Simulation summary

sodium lithium selenide (Na<sub>2</sub>LiSe<sub>3</sub>) (space group Cm); PBEsol (remark: doubtful); average ε<sub>∞</sub>: 6.514; direction-averaged n(0): 2.552
Al4SiGe3P4 (space group Cm); r2SCAN (remark: doubtful); average ε<sub>∞</sub>: 9.582; direction-averaged n(0): 3.095
Ca4BiSe2I (space group I4/mmm); PBEsol (remark: doubtful); average ε<sub>∞</sub>: 7.688; direction-averaged n(0): 2.773
InBN2 (space group P-4m2); PBEsol (remark: doubtful); average ε<sub>∞</sub>: 8.309; direction-averaged n(0): 2.882
Au2MgSiO4 (space group C2/m); r2SCAN+D3(BJ) (remark: doubtful); average ε<sub>∞</sub>: 7.908; direction-averaged n(0): 2.812
potassium palladium telluride (K<sub>2</sub>PdTe<sub>2</sub>) (space group Immm); r2SCAN (remark: doubtful); average ε<sub>∞</sub>: 6.985; direction-averaged n(0): 2.643
ordered In<sub>0.5</sub>GaAl<sub>0.5</sub>O<sub>3</sub> (space group R-3), (0001) plane strained biaxially by +1.5%, remaining dimensions unchanged; HLE16; average ε<sub>∞</sub>: 3.443; direction-averaged n(0): 1.856; double refraction (n<sub>e</sub> − n<sub>o</sub>): -0.162
tin lead yttrium iodide (SnPbYI<sub>7</sub>) (space group Cm); r2SCAN; average ε<sub>∞</sub>: 5.468; direction-averaged n(0): 2.338
potassium yttrium niobium oxide (K<sub>3</sub>YNb<sub>2</sub>O<sub>8</sub>) (space group P-3m1); r2SCAN; average ε<sub>∞</sub>: 3.058; direction-averaged n(0): 1.749; double refraction (n<sub>e</sub> − n<sub>o</sub>): 0.033
Mg2PbGeN4 (space group Pmn21), on the lattice of Mg2SnGeN4; r2SCAN (remark: doubtful); average ε<sub>∞</sub>: 6.066; direction-averaged n(0): 2.463
ordered Al<sub>2</sub>Hf<sub>0.5</sub>Ti<sub>0.5</sub>O<sub>5</sub> (space group Amm2); r2SCAN+D3(BJ); average ε<sub>∞</sub>: 3.585; direction-averaged n(0): 1.893
NaSbS<sub>2</sub> (space group R3m); PBEsol (remark: doubtful); average ε<sub>∞</sub>: 9.806; direction-averaged n(0): 3.131
CsNa<sub>4</sub>CuO<sub>2</sub>Se (space group P4/mmm); PBEsol (remark: doubtful); average ε<sub>∞</sub>: 3.936; direction-averaged n(0): 1.984
Rb<sub>2</sub>PdSeS (space group C2/m); r2SCAN+D3(BJ); average ε<sub>∞</sub>: 5.411; direction-averaged n(0): 2.326
Zn2SiGeN4 (space group Pc); PBEsol; average ε<sub>∞</sub>: 5.557; direction-averaged n(0): 2.357
RbICl<sub>2</sub> (space group P6<sub>3</sub>/mmc); r2SCAN; average ε<sub>∞</sub>: 2.443; direction-averaged n(0): 1.563; double refraction (n<sub>e</sub> − n<sub>o</sub>): 0.423
ordered K<sub>3</sub>Au<sub>2</sub>Br<sub>0.5</sub>Cl<sub>0.5</sub> (space group I4/mmm); r2SCAN (remark: doubtful); average ε<sub>∞</sub>: 4.808; direction-averaged n(0): 2.193
K3RbAg2Sb2 (space group Pm); r2SCAN+D4; average ε<sub>∞</sub>: 6.368; direction-averaged n(0): 2.523
SrLa<sub>2</sub>Te<sub>2</sub>F<sub>4</sub> (space group I4/mmm); r2SCAN (remark: doubtful); average ε<sub>∞</sub>: 5.737; direction-averaged n(0): 2.395
cesium silver cadmium telluride (CsAgCdTe<sub>2</sub>) (space group I-4m2); PBEsol (remark: doubtful); average ε<sub>∞</sub>: 7.515; direction-averaged n(0): 2.741
Ca<sub>2</sub>BrF<sub>3</sub> (space group Pn-3m); r2SCAN+D3(BJ)-ATM; average ε<sub>∞</sub>: 2.530; direction-averaged n(0): 1.591; double refraction (n<sub>e</sub> − n<sub>o</sub>): 0.000
Fr<sub>2</sub>K<sub>2</sub>OCl<sub>2</sub> (space group I4/mmm); LDA (remark: doubtful); average ε<sub>∞</sub>: 3.150; direction-averaged n(0): 1.775
KAcPb2Se4 (space group I4/mmm); PBEsol (remark: doubtful); average ε<sub>∞</sub>: 12.13; direction-averaged n(0): 3.484
MgAg<sub>2</sub>GeS<sub>4</sub> (space group I-4); PBEsol (remark: doubtful); average ε<sub>∞</sub>: 6.988; direction-averaged n(0): 2.643